{"formula": "Pt2Sn", "sg": "I4/mmm", "case": "(100) surface, 9.8 Å film", "xc": "r2SCAN meta-GGA", "mean distance to the nearest neighbour [Å]": 2.641, "distance between the film's outermost nuclei [Å]": 8.544, "shortest distance between two atoms [Å]": 2.570}
{"formula": "Al3 Ni1 Pt1 Ru1(110) surface", "sg": "#99", "case": "4.3 Å thin film", "xc": "PET-OMat-S (machine-learned potential)", "surface energy [J/m2]": 1.64}
{"formula": "Ag1 Cu2 Ga1 Te4", "sg": "#38", "xc": "HISS", "volume [Å³/atom]": 27.4}
{"formula": "Cr1 Ni3", "sg": "#194", "case": "neutral Cr vacancy, 24-atom supercell", "xc": "GGA-PBEsol", "density of states within about 0.4 eV of the Fermi level [states/eV per atom]": 1.294, "spin polarisation near the Fermi level [%]": 7.96, "net spin moment of the cell [μB]": 2.353, "largest spin moment on one atom [μB]": 1.348}